## SiO$_{2}$ on (001) silicon (model 2), Si atom (bonded to 1 O at 1.69 Å and 3 Si at 2.35 to 2.45 Å; 1.7 Å from the defect's centre; 2.6 Å into the Si from the interface) at a regular Si-Si bond with added S (charge 0; 1.6 Å into the Si from the interface) in a stack
PBEsol ΔSCF on HSE06 geometries results
remark: atoms' shifts narrowly missed their lab check; one small model of the interface; the passivant doesn't stay bonded at the defect; the named bond stays whole, and another breaks; the frozen core made Si's shifts 12% too large in test molecules
ΔBE (Si 2p, same atom, with defect minus without): 0.00 eV
Si 2p binding-energy shift excluding final-state screening, vs. the same atom with no defect: 0.00 eV
final-state relaxation contribution to the Si 2p BE shift vs. the same atom with no defect: 0.00 eV